{"formula": "diamond cubic Si", "sg": "Fd-3m", "case": "interstitial Ru, charge -1, spin 1/2, about D2d symmetry, nucleus: Si with 4 Si at 2.35 to 2.36 Å, 5.94 Å from the atom with the most spin, mean of 4 alike", "xc": "DFT-HSE06", "spin density integrated over the atom's Voronoi cell [electrons]": -0.003, "Ns↑ − Ns↓ in the atom's PAW sphere [electrons]": -0.001}
{"formula": "monoclinic HfO₂", "case": "point defect Co_Hf, charge +2, spin 3/2, about C1 symmetry, nucleus: Co with 6 O at 1.84 to 1.97 Å, part of the defect and with the most spin", "xc": "DD-PBE0 on HSE06 geometries", "remark": "a lower, rearranged state exists; the ground state is unsure", "spin density integrated over the atom's Voronoi cell [electrons]": 1.055}
{"formula": "3C-SiC", "sg": "F-43m", "case": "vacancy of C next to a vacancy of Si, 3C polytype, charge +1, spin 3/2, about C3v symmetry, nucleus: Si with 4 C at 1.84 to 1.89 Å, 1.84 Å from the atom with the most spin, mean of 6 alike", "xc": "DFT-HSE06", "remark": "a state with opposed spins is lower; not HSE06's ground state", "spin density integrated over the atom's Voronoi cell [electrons]": 0.011, "Ns↑ − Ns↓ in the atom's PAW sphere [electrons]": -0.004, "p-orbital spin population in the atom's PAW sphere [electrons]": -0.008, "d-orbital spin population in the atom's PAW sphere [electrons]": 0.012}
{"formula": "low quartz (O₂Si)", "case": "N_O–C_O center, charge 0, spin 1/2, about C1 symmetry, nucleus: Si with 3 O at 1.62 to 1.64 Å and 1 C at 1.86 Å, 1.86 Å from the atom with the most spin", "xc": "PBEsol on HSE06 geometries", "spin density integrated over the atom's Voronoi cell [electrons]": 0.025}